| Crystal | Case | Functional | Remark | Result |
|---|---|---|---|---|
| amorphous indium-gallium oxide (1:2 In:Ga) | In atom (bonded to 6 O; 2.47 Å from the defect) at interstitial H (charge -1; as a hydroxyl; nearest metals In at 2.5 Å, In at 2.5 Å, In at 2.5 Å, Ga at 2.9 Å and Ga at 3.1 Å) | r²SCAN | not checked against measurements; a learned potential made the glass; metals trap two of the electrons, and in HSE06 such forms are almost never as stable as charge +1; includes a lasting rearrangement of the glass; without the cell's charged background, about 0.2 eV higher per unit of positive charge; with the core hole its sign may differ | initial-state In 1s core-level shift (CLS) from the mean In binding energy in the defect-free film -0.01 eV; initial-state contribution to the In 1s binding energy shift, referenced to the same atom with no defect present -0.01 eV |
| amorphous In-Ga-Zn oxide (In:Ga:Zn = 3:1:2) | In atom (bonded to 5 O and 1 H; to 6 O without the defect; 2.28 Å from the defect) at an O vacancy holding two H (charge +2; as one H on metal and a hydroxyl; the missing O was bonded to 4 In; nearest metals In at 2.1 Å, In at 2.3 Å, In at 2.3 Å, In at 2.6 Å and Ga at 3.5 Å) | r²SCAN | not checked against measurements; a learned potential made the glass; without the cell's charged background, about 0.2 eV higher per unit of positive charge; with the core hole its sign may differ | initial-state In 1s core-level shift (CLS) from the mean In binding energy in the defect-free film 0.40 eV; initial-state contribution to the In 1s binding energy shift, referenced to the same atom with no defect present 0.42 eV |
| amorphous In-Zn oxide (In:Zn = 5:1) | In atom (bonded to 6 O; 3.27 Å from the defect) at an O vacancy (charge +2; the missing O was bonded to 4 In; nearest metals In at 2.0 Å, In at 2.5 Å, In at 2.9 Å, In at 3.0 Å and Zn at 3.2 Å) | r²SCAN | not checked against measurements; a learned potential made the glass; includes a lasting rearrangement of the glass; without the cell's charged background, about 0.2 eV higher per unit of positive charge; with the core hole its sign may differ | initial-state In 1s core-level shift (CLS) from the mean In binding energy in the defect-free film -0.61 eV; initial-state contribution to the In 1s binding energy shift, referenced to the same atom with no defect present 0.07 eV |
| amorphous indium-zinc oxide (1:2 In:Zn) | In atom (neighbours O at 2.12, 2.14, 2.15, 2.30 and 2.34 Å; nearest metal Zn at 3.18 Å), pristine, quenched model 7 | r²SCAN | not checked against measurements; a learned potential made the glass | initial-state In 1s core-level shift (CLS) from the mean In binding energy in the defect-free film 0.53 eV |
| amorphous mixed oxide of indium, gallium and zinc in the atomic proportions 3:2:1 | In atom (bonded to 5 O; 2.69 Å from the defect) at an O vacancy (charge +2; the missing O was bonded to 4 In; nearest metals In at 2.3 Å, In at 2.4 Å, In at 2.6 Å, In at 2.7 Å and Ga at 3.3 Å) | r²SCAN | not checked against measurements; a learned potential made the glass; the structure isn't a minimum in HSE06; without the cell's charged background, about 0.2 eV higher per unit of positive charge; with the core hole its sign may differ | initial-state In 1s core-level shift (CLS) from the mean In binding energy in the defect-free film 0.22 eV; initial-state contribution to the In 1s binding energy shift, referenced to the same atom with no defect present 0.36 eV |
| amorphous In₂O₃ | In atom (bonded to 6 O; 3.21 Å from the defect) at an O vacancy holding two H (charge 0; as two H on metals; the missing O was bonded to 3 In; nearest metals In at 2.2 Å, In at 2.3 Å, In at 2.4 Å, In at 3.2 Å and In at 3.2 Å) | r²SCAN | not checked against measurements; a learned potential made the glass; with the core hole its sign may differ | initial-state In 1s core-level shift (CLS) from the mean In binding energy in the defect-free film -0.05 eV; initial-state contribution to the In 1s binding energy shift, referenced to the same atom with no defect present -0.13 eV |
| amorphous mixed oxide of indium, gallium and zinc in the atomic proportions 3:1:1 | In atom (bonded to 5 O; 2.75 Å from the defect) at an O vacancy (charge +2; the missing O was bonded to 3 In and 1 Zn; nearest metals In at 2.2 Å, In at 2.4 Å, Zn at 2.7 Å, In at 2.7 Å and Zn at 2.9 Å) | r²SCAN | not checked against measurements; a learned potential made the glass; without the cell's charged background, about 0.2 eV higher per unit of positive charge; with the core hole its sign may differ | initial-state In 1s core-level shift (CLS) from the mean In binding energy in the defect-free film 0.34 eV; initial-state contribution to the In 1s binding energy shift, referenced to the same atom with no defect present 0.02 eV |
| amorphous In-Ga oxide (In:Ga = 1:1) | In atom (bonded to 6 O and 1 H; to 6 O without the defect; 2.02 Å from the defect) at an O vacancy with one H 3.2 Å away (charge -1; as H on metal; the missing O was bonded to 1 In and 2 Ga; the metals nearest to the vacant site are In at 1.7 Å, Ga at 1.7 Å, Ga at 2.2 Å, Ga at 2.6 Å and Ga at 3.5 Å) | r²SCAN | not checked against measurements; a learned potential made the glass; metals trap two of the electrons, and in HSE06 such forms are almost never as stable as charge +1; includes a lasting rearrangement of the glass; without the cell's charged background, about 0.2 eV higher per unit of positive charge; with the core hole its sign may differ | initial-state In 1s core-level shift (CLS) from the mean In binding energy in the defect-free film -0.02 eV; initial-state contribution to the In 1s binding energy shift, referenced to the same atom with no defect present 0.07 eV |
| amorphous mixed oxide of indium, gallium and zinc in the atomic proportions 1:4:1 | In atom (bonded to 6 O; to 5 O without the defect; 3.17 Å from the defect) at an O vacancy holding one H (charge -1; as H on metal; the missing O was bonded to 1 In and 2 Ga; nearest metals In at 1.7 Å, Ga at 1.9 Å, Ga at 1.9 Å, Ga at 3.2 Å and Ga at 3.6 Å) | r²SCAN | not checked against measurements; a learned potential made the glass; metals trap two of the electrons, and in HSE06 such forms are almost never as stable as charge +1; without the cell's charged background, about 0.2 eV higher per unit of positive charge; with the core hole its sign may differ | initial-state In 1s core-level shift (CLS) from the mean In binding energy in the defect-free film 0.41 eV; initial-state contribution to the In 1s binding energy shift, referenced to the same atom with no defect present -0.12 eV |
| amorphous mixed oxide of indium, gallium and zinc in the atomic proportions 2:1:1 | In atom (bonded to 6 O; 3.84 Å from the defect) at an O vacancy with one H 2.6 Å away (charge -1; as H on metal; the missing O was bonded to 3 In; the metals nearest to the vacant site are In at 1.7 Å, In at 1.8 Å, In at 2.3 Å, In at 3.1 Å and Ga at 3.4 Å) | r²SCAN | not checked against measurements; a learned potential made the glass; it may ionize in a larger cell; metals trap two of the electrons, and in HSE06 such forms are almost never as stable as charge +1; without the cell's charged background, about 0.2 eV higher per unit of positive charge; with the core hole its sign may differ | initial-state In 1s core-level shift (CLS) from the mean In binding energy in the defect-free film -0.09 eV; initial-state contribution to the In 1s binding energy shift, referenced to the same atom with no defect present -0.09 eV |
| amorphous indium-gallium oxide (2:1 In:Ga) | In atom (bonded to 6 O; 3.87 Å from the defect) at an O vacancy holding one H (charge -1; as H on metal; the missing O was bonded to 2 In and 2 Ga; nearest metals In at 1.6 Å, In at 2.0 Å, Ga at 2.2 Å, Ga at 3.0 Å and Ga at 3.3 Å) | r²SCAN | not checked against measurements; a learned potential made the glass; it may ionize in a larger cell; metals trap two of the electrons, and in HSE06 such forms are almost never as stable as charge +1; includes a lasting rearrangement of the glass; without the cell's charged background, about 0.2 eV higher per unit of positive charge; with the core hole its sign may differ | initial-state In 1s core-level shift (CLS) from the mean In binding energy in the defect-free film -0.44 eV; initial-state contribution to the In 1s binding energy shift, referenced to the same atom with no defect present -0.02 eV |
| amorphous indium-zinc oxide (2:1 In:Zn) | In atom (bonded to 5 O; 3.14 Å from the defect) at an O vacancy (charge +2; the missing O was bonded to 2 In and 1 Zn; nearest metals In at 2.4 Å, Zn at 2.6 Å, In at 2.8 Å, In at 3.0 Å and In at 3.1 Å) | r²SCAN | not checked against measurements; a learned potential made the glass; without the cell's charged background, about 0.2 eV higher per unit of positive charge; with the core hole its sign may differ | initial-state In 1s core-level shift (CLS) from the mean In binding energy in the defect-free film 0.13 eV; initial-state contribution to the In 1s binding energy shift, referenced to the same atom with no defect present 0.12 eV |
| amorphous In-Ga-Zn oxide (In:Ga:Zn = 10:1:1) | In atom (bonded to 6 O; 3.19 Å from the defect) at interstitial H (charge +1; as a hydroxyl; nearest metals In at 2.7 Å, In at 2.7 Å, In at 2.7 Å, In at 3.2 Å and In at 3.2 Å) | r²SCAN | not checked against measurements; a learned potential made the glass; the structure isn't a minimum in HSE06; without the cell's charged background, about 0.2 eV higher per unit of positive charge; with the core hole its sign may differ | initial-state In 1s core-level shift (CLS) from the mean In binding energy in the defect-free film -0.88 eV; initial-state contribution to the In 1s binding energy shift, referenced to the same atom with no defect present 0.07 eV |
| a-InGaZnO₄ at a low density of 4.75 g/cm³ | In atom (with a share of the trapped electrons; neighbours O at 2.12, 2.13, 2.25, 2.28 and 2.37 Å; nearest metal In at 2.80 Å; 2.38 Å from the defect) at an O vacancy with one H 3.0 Å away (charge -1; as H on metal; the missing O was bonded to 2 In and 1 Zn; the metals nearest to the vacant site are In at 1.4 Å, In at 2.4 Å, Zn at 2.6 Å, Ga at 3.1 Å and In at 3.7 Å) | r²SCAN | not checked against measurements; a learned potential made the glass; metals trap two of the electrons, and in HSE06 such forms are almost never as stable as charge +1; without the cell's charged background, about 0.2 eV higher per unit of positive charge; with the core hole its sign may differ | initial-state In 1s core-level shift (CLS) from the mean In binding energy in the defect-free film 0.21 eV; initial-state contribution to the In 1s binding energy shift, referenced to the same atom with no defect present -0.01 eV |
| amorphous mixed oxide of indium, gallium and zinc in the atomic proportions 1:2:1 | In atom (with a share of the trapped electrons; neighbours O at 2.14, 2.25, 2.35, 2.54 and 2.54 Å; nearest metal Ga at 2.70 Å; 3.58 Å from the defect) at interstitial H (charge -1; as a hydroxyl; nearest metals Zn at 2.5 Å, Zn at 2.5 Å, Ga at 2.6 Å, Ga at 2.6 Å and Ga at 2.9 Å) | r²SCAN | not checked against measurements; a learned potential made the glass; metals trap two of the electrons, and in HSE06 such forms are almost never as stable as charge +1; includes a lasting rearrangement of the glass; without the cell's charged background, about 0.2 eV higher per unit of positive charge; with the core hole its sign may differ | initial-state In 1s core-level shift (CLS) from the mean In binding energy in the defect-free film 0.39 eV; initial-state contribution to the In 1s binding energy shift, referenced to the same atom with no defect present 0.30 eV |
| amorphous In-Ga oxide (In:Ga = 1:5) | In atom (bonded to 6 O; 3.68 Å from the defect) at an O vacancy holding one H (charge +1; as H on metal; the missing O was bonded to 3 Ga; nearest metals Ga at 2.0 Å, Ga at 2.1 Å, Ga at 2.2 Å, In at 3.5 Å and In at 3.7 Å) | r²SCAN | not checked against measurements; a learned potential made the glass; without the cell's charged background, about 0.2 eV higher per unit of positive charge; with the core hole its sign may differ | initial-state In 1s core-level shift (CLS) from the mean In binding energy in the defect-free film 0.14 eV; initial-state contribution to the In 1s binding energy shift, referenced to the same atom with no defect present 0.07 eV |
| amorphous mixed oxide of indium, gallium and zinc in the atomic proportions 2:3:1 | In atom (bonded to 5 O; to 6 O without the defect; 3.72 Å from the defect) at an O vacancy holding one H (charge +1; as H on metal; the missing O was bonded to 1 In, 2 Ga and 1 Zn; nearest metals Ga at 1.8 Å, Zn at 2.2 Å, In at 2.4 Å, Ga at 3.1 Å and Zn at 3.5 Å) | r²SCAN | not checked against measurements; a learned potential made the glass; includes a lasting rearrangement of the glass; without the cell's charged background, about 0.2 eV higher per unit of positive charge; with the core hole its sign may differ | initial-state In 1s core-level shift (CLS) from the mean In binding energy in the defect-free film 0.15 eV; initial-state contribution to the In 1s binding energy shift, referenced to the same atom with no defect present 0.23 eV |
| amorphous indium-gallium oxide (3:1 In:Ga) | In atom (bonded to 6 O; 2.82 Å from the defect) at an O vacancy with one H 2.3 Å away (charge -1; as H on metal; the missing O was bonded to 4 In; the metals nearest to the vacant site are Ga at 1.6 Å, In at 2.2 Å, In at 2.3 Å, In at 2.6 Å and In at 3.7 Å) | r²SCAN | not checked against measurements; a learned potential made the glass; it may ionize in a larger cell; metals trap two of the electrons, and in HSE06 such forms are almost never as stable as charge +1; without the cell's charged background, about 0.2 eV higher per unit of positive charge; with the core hole its sign may differ | initial-state In 1s core-level shift (CLS) from the mean In binding energy in the defect-free film -0.67 eV; initial-state contribution to the In 1s binding energy shift, referenced to the same atom with no defect present 0.12 eV |
| amorphous indium-zinc oxide (1:3 In:Zn) | In atom (neighbours O at 2.05, 2.13, 2.22, 2.23, 2.28 and 2.44 Å; nearest metal In at 3.20 Å; 2.62 Å from the defect) at interstitial H (charge +1; as a hydroxyl; nearest metals Zn at 2.4 Å, In at 2.5 Å, Zn at 2.5 Å, In at 2.6 Å and Zn at 3.0 Å) | r²SCAN | not checked against measurements; a learned potential made the glass; without the cell's charged background, about 0.2 eV higher per unit of positive charge; with the core hole its sign may differ | initial-state In 1s core-level shift (CLS) from the mean In binding energy in the defect-free film 0.37 eV; initial-state contribution to the In 1s binding energy shift, referenced to the same atom with no defect present 0.38 eV |
| amorphous mixed oxide of indium, gallium and zinc in the atomic proportions 1:1:2 | In atom (with a share of the trapped electrons; neighbours O at 2.14, 2.24, 2.25 and 2.50 Å; nearest metal Zn at 2.92 Å; 3.23 Å from the defect) at interstitial H (charge -1; as a hydroxyl; nearest metals Zn at 2.4 Å, Zn at 2.5 Å, Zn at 2.5 Å, Ga at 2.5 Å and Zn at 2.9 Å) | r²SCAN | not checked against measurements; a learned potential made the glass; it may ionize in a larger cell; metals trap two of the electrons, and in HSE06 such forms are almost never as stable as charge +1; without the cell's charged background, about 0.2 eV higher per unit of positive charge; with the core hole its sign may differ | initial-state In 1s core-level shift (CLS) from the mean In binding energy in the defect-free film 0.00 eV; initial-state contribution to the In 1s binding energy shift, referenced to the same atom with no defect present 0.08 eV |
| amorphous mixed oxide of indium, gallium and zinc in the atomic proportions 5:1:3 | In atom (with a share of the trapped electrons; neighbours O at 2.16, 2.33, 2.41 and 2.51 Å; nearest metal In at 2.86 Å; 2.0 Å from the defect) at an O vacancy holding one H (charge -1; as H on metal; the missing O was bonded to 3 In and 1 Zn; nearest metals In at 2.0 Å, In at 2.0 Å, Zn at 2.3 Å, In at 2.5 Å and In at 3.7 Å) | r²SCAN | not checked against measurements; a learned potential made the glass; it may ionize in a larger cell; metals trap two of the electrons, and in HSE06 such forms are almost never as stable as charge +1; without the cell's charged background, about 0.2 eV higher per unit of positive charge; with the core hole its sign may differ | initial-state In 1s core-level shift (CLS) from the mean In binding energy in the defect-free film 0.38 eV; initial-state contribution to the In 1s binding energy shift, referenced to the same atom with no defect present 0.12 eV |
| amorphous mixed oxide of indium, gallium and zinc in the atomic proportions 4:1:1 | In atom (bonded to 5 O; 3.90 Å from the defect) at an O vacancy holding two H (charge +2; as one H on metal and a hydroxyl; the missing O was bonded to 3 In and 1 Zn; nearest metals In at 2.1 Å, In at 2.3 Å, Zn at 2.3 Å, In at 2.6 Å and Ga at 3.3 Å) | r²SCAN | not checked against measurements; a learned potential made the glass; without the cell's charged background, about 0.2 eV higher per unit of positive charge; with the core hole its sign may differ | initial-state In 1s core-level shift (CLS) from the mean In binding energy in the defect-free film 0.15 eV; initial-state contribution to the In 1s binding energy shift, referenced to the same atom with no defect present 0.08 eV |
| amorphous mixed oxide of indium, gallium and zinc in the atomic proportions 2:1:3 | In atom (bonded to 5 O; to 6 O without the defect; 2.58 Å from the defect) at an O vacancy (charge 0; the missing O was bonded to 3 In and 1 Zn; nearest metals In at 1.7 Å, Zn at 1.9 Å, In at 2.5 Å, In at 2.6 Å and In at 3.2 Å) | r²SCAN | not checked against measurements; a learned potential made the glass; includes a lasting rearrangement of the glass; with the core hole its sign may differ | initial-state In 1s core-level shift (CLS) from the mean In binding energy in the defect-free film -0.14 eV; initial-state contribution to the In 1s binding energy shift, referenced to the same atom with no defect present 0.00 eV |